DFT results

BLYP gives a Pt(Fe) center (14-fold site) in Fe₄Al₃B₂ (P4/mmm) (1 in 16) an average DOS within approximately ±0.4 eV of the Fermi level of 0.404 states/eV per atom. LDA gives Ge₂SbS₃ (P2₁/m) an average DOS within approximately ±0.4 eV of the Fermi level of 0.200 states/eV per atom. r2SCAN+D3(BJ)-ATM gives ZrVCu₂Ga₄ (P4mm) (remark: doubtful: the cells may be in different spin or electronic states, so their differences needn't come from the stated change) an average DOS within approximately ±0.4 eV of the Fermi level of 0.512 states/eV per atom. HSE06 gives Au substituting for Pt in TiTaPtAl3 (Amm2) (1 in 6) an average DOS within approximately ±0.4 eV of the Fermi level of 0.310 states/eV per atom.